[DFT (r2SCAN)] ordered Mg0.5Zn0.5Te (Cm): mean distance d_avg of the 4 nearest atoms from the Te site = 2.726 Å